Calculated properties

Q: What does r²SCAN+U give for NaDyNiWO6 (P21)?
A: The mean on site force constant (Na) is 58 N/m, the mean on site force constant (Dy) is 230 N/m, the mean on site force constant (Ni) is 185 N/m, the mean on site force constant (W) is 704 N/m and the mean on site force constant (O) is 228 N/m.